Simulation summary

We ran MACE-MPA-0 (machine-learned potential) on a neutral Ru monovacancy (V_Ru) in AgRuO₃ in Pmmm, orthorhombic (30-atom cell, chemical potentials of the pure elements) and found that its formation enthalpy is 3.59 eV.

We ran PBEsol on Mg₂BN₂Br in C2/c, monoclinic and found that its average volume per atom is 15.3 Å^3/atom.

When a neutral Ru antisite on the Ta site (Ru_Ta) in Ru₆TaTi in P4/mmm, tetragonal (periodic cell with 32 atoms) is calculated with N12, the near-Fermi-level density of states (DOS, window half-width ≈ 0.4 eV) is 1.184 states/eV per atom.

When a (110)-oriented AgZr₂Hf surface in P4/mmm, tetragonal (8.9 Å thick) is calculated with r2SCAN+D3(BJ)-ATM, the work function is 3.88 eV.